- a-InGaZnO$_4$ (low density, 5.53 g/cc), In atom (neighbours O at 2.03, 2.10, 2.12, 2.15 and 2.21 Å; nearest metal Ga at 2.91 Å; 3.0 Å from the defect) at an O vacancy (charge +1; the missing O was bonded to 3 In and 1 Ga; nearest metals Ga at 2.2 Å, In at 2.3 Å, In at 2.4 Å, In at 2.8 Å and In at 3.0 Å): HSE06 on r2SCAN geometries (remark: a learned potential made the glass; this form is never the stable one in HSE06) s-projected atomic spin population (PAW sphere) -0.001 electrons, n$_p$↑ − n$_p$↓ within the atomic PAW sphere -0.001 electrons, d-projected spin population within the atomic PAW sphere 0.000 electrons
- amorphous oxide of Ga and Zn in the atomic ratio 1:2, Zn atom (neighbours O at 1.96, 1.97, 1.98 and 1.99 Å; nearest metal Ga at 3.14 Å; 5.21 Å from the defect) at interstitial H (charge 0; as a hydroxyl; nearest metals Ga at 2.4 Å, Zn at 2.5 Å, Ga at 2.6 Å, Zn at 2.7 Å and Zn at 2.8 Å): DFT-r2SCAN (remark: a learned potential made the glass; this form is never the stable one in HSE06) s-projected atomic spin population (PAW sphere) 0.004 electrons, n$_p$↑ − n$_p$↓ within the atomic PAW sphere 0.003 electrons, d-projected spin population within the atomic PAW sphere 0.003 electrons
- amorphous InGaZnO_x (In/Ga/Zn molar ratio 2/3/1), Ga atom (neighbours O at 1.86, 1.91, 1.93 and 2.16 Å; nearest metal Ga at 2.96 Å; 1.78 Å from the defect) with the most spin in its sphere at an O vacancy (charge +1; the missing O was bonded to 1 In, 2 Ga and 1 Zn; nearest metals Ga at 1.8 Å, Ga at 2.3 Å, In at 2.3 Å, Zn at 2.8 Å and Ga at 3.4 Å): HSE06 on r2SCAN geometries (remark: a learned potential made the glass; this form is never the stable one in HSE06) s-projected atomic spin population (PAW sphere) 0.085 electrons, n$_p$↑ − n$_p$↓ within the atomic PAW sphere 0.094 electrons, d-projected spin population within the atomic PAW sphere 0.011 electrons
- amorphous InGaZnO_x (In/Ga/Zn molar ratio 3/2/1), In atom (neighbours O at 2.10, 2.11, 2.12, 2.14 and 2.23 Å; nearest metal Ga at 3.05 Å; 2.47 Å from the defect) at interstitial H (charge 0; as H on metal; nearest metals Ga at 1.9 Å, In at 2.4 Å, In at 2.5 Å, In at 2.6 Å and Ga at 2.9 Å): HSE06 on r2SCAN geometries (remark: a learned potential made the glass; this form is never the stable one in HSE06) s-projected atomic spin population (PAW sphere) -0.005 electrons, n$_p$↑ − n$_p$↓ within the atomic PAW sphere -0.004 electrons, d-projected spin population within the atomic PAW sphere 0.001 electrons
- amorphous InGaZnO_x (In/Ga/Zn molar ratio 1/1/2), O atom (neighbours Zn at 2.01 Å (which has 4 O), In at 2.08 Å (4 O), In at 2.19 Å (6 O), In at 2.20 Å (6 O); 4.0 Å from the defect) at an O vacancy holding one H (charge 0; as H on metal; the missing O was bonded to 1 In and 2 Zn; nearest metals Zn at 1.8 Å, Zn at 2.2 Å, Zn at 2.8 Å, In at 3.0 Å and Zn at 3.3 Å): LAK on r2SCAN geometries (remark: a learned potential made the glass; it may ionize in a larger cell; this form is never the stable one in HSE06) s-projected atomic spin population (PAW sphere) 0.009 electrons, n$_p$↑ − n$_p$↓ within the atomic PAW sphere 0.056 electrons
- amorphous oxide of Ga and Zn in the atomic ratio 1:1, O atom (neighbours Ga at 1.82 Å (which has 4 O), Ga at 1.83 Å (3 O), Zn at 2.19 Å (4 O); 1.87 Å from the defect) at an O vacancy holding one H (charge 0; as H on metal; the missing O was bonded to 1 Ga and 2 Zn; nearest metals Zn at 1.5 Å, Zn at 2.1 Å, Ga at 2.7 Å, Ga at 3.0 Å and Ga at 3.4 Å): LAK on r2SCAN geometries (remark: a learned potential made the glass; this form is never the stable one in HSE06) s-projected atomic spin population (PAW sphere) 0.005 electrons, n$_p$↑ − n$_p$↓ within the atomic PAW sphere 0.066 electrons
- amorphous InGaZnO_x (In/Ga/Zn molar ratio 5/1/6), Zn atom (neighbours O at 1.87, 1.88 and 1.92 Å; nearest metal Zn at 3.03 Å; 2.02 Å from the defect) at an O vacancy (charge +1; the missing O was bonded to 1 In, 1 Ga and 2 Zn; nearest metals Ga at 1.7 Å, Zn at 1.8 Å, Zn at 2.0 Å, In at 2.6 Å and Zn at 3.3 Å): HSE06 on r2SCAN geometries (remark: a learned potential made the glass; this form is never the stable one in HSE06) s-projected atomic spin population (PAW sphere) 0.004 electrons, n$_p$↑ − n$_p$↓ within the atomic PAW sphere 0.014 electrons, d-projected spin population within the atomic PAW sphere 0.009 electrons
- amorphous In-Ga-Zn oxide (In:Ga:Zn = 1:3:6), In atom (neighbours O at 2.14, 2.17, 2.17, 2.17, 2.23 and 2.27 Å; nearest metal Zn at 3.01 Å; 7.01 Å from the defect) at an O vacancy (charge +1; the missing O was bonded to 1 In, 1 Ga and 1 Zn; nearest metals In at 2.1 Å, Ga at 2.2 Å, Zn at 2.4 Å, Zn at 3.2 Å and Ga at 3.2 Å): DFT-r2SCAN (remark: a learned potential made the glass; it may ionize in a larger cell; this form is never the stable one in HSE06) s-projected atomic spin population (PAW sphere) 0.002 electrons, n$_p$↑ − n$_p$↓ within the atomic PAW sphere 0.000 electrons, d-projected spin population within the atomic PAW sphere 0.000 electrons
- amorphous oxide of In and Zn in the atomic ratio 1:1, O atom (neighbours Zn at 2.02 Å (which has 4 O), Zn at 2.02 Å (4 O), Zn at 2.06 Å (4 O), In at 2.14 Å (4 O); 2.36 Å from the defect) at an O vacancy (charge +1; the missing O was bonded to 2 In and 2 Zn; nearest metals Zn at 1.9 Å, In at 2.0 Å, In at 2.1 Å, Zn at 2.3 Å and Zn at 3.1 Å): HSE06 on r2SCAN geometries (remark: a learned potential made the glass; it may ionize in a larger cell; this form is never the stable one in HSE06) s-projected atomic spin population (PAW sphere) 0.007 electrons, n$_p$↑ − n$_p$↓ within the atomic PAW sphere 0.043 electrons
- amorphous InGaZnO_x (In/Ga/Zn molar ratio 1/2/1), In atom (neighbours O at 2.10, 2.21, 2.28 and 2.46 Å; nearest metal Ga at 2.87 Å; 2.55 Å from the defect) with the most spin in its sphere at an O vacancy holding one H (charge 0; as H on metal; the missing O was bonded to 1 In and 2 Ga; nearest metals Ga at 1.9 Å, In at 2.6 Å, Ga at 2.7 Å, In at 3.0 Å and In at 3.6 Å): HSE06 on r2SCAN geometries (remark: a learned potential made the glass; this form is never the stable one in HSE06) s-projected atomic spin population (PAW sphere) 0.266 electrons, n$_p$↑ − n$_p$↓ within the atomic PAW sphere 0.089 electrons, d-projected spin population within the atomic PAW sphere -0.001 electrons
- amorphous oxide of Ga and Zn in the atomic ratio 2:1, Ga atom (neighbours O at 1.83, 1.88, 2.03 and 2.03 Å; H at 1.72 Å; nearest metal Ga at 2.84 Å; 1.72 Å from the defect) at an O vacancy holding one H (charge 0; as H on metal; the missing O was bonded to 3 Ga; nearest metals Ga at 1.7 Å, Ga at 1.9 Å, Ga at 2.2 Å, Zn at 3.1 Å and Ga at 3.1 Å): DFT-r2SCAN (remark: a learned potential made the glass; this form is never the stable one in HSE06) s-projected atomic spin population (PAW sphere) 0.023 electrons, n$_p$↑ − n$_p$↓ within the atomic PAW sphere 0.036 electrons, d-projected spin population within the atomic PAW sphere 0.009 electrons
- amorphous In-Ga-Zn oxide (In:Ga:Zn = 1:4:1), O atom (neighbours Ga at 1.84 Å (which has 4 O), Ga at 1.89 Å (3 O), Zn at 2.14 Å (4 O), Zn at 2.24 Å (5 O); 5.15 Å from the defect) at an O vacancy holding one H (charge 0; as H on metal; the missing O was bonded to 1 In and 3 Ga; nearest metals Ga at 1.8 Å, Ga at 2.0 Å, Ga at 2.4 Å, In at 2.5 Å and Ga at 3.3 Å): LAK on r2SCAN geometries (remark: a learned potential made the glass; this form is never the stable one in HSE06) s-projected atomic spin population (PAW sphere) 0.004 electrons, n$_p$↑ − n$_p$↓ within the atomic PAW sphere 0.055 electrons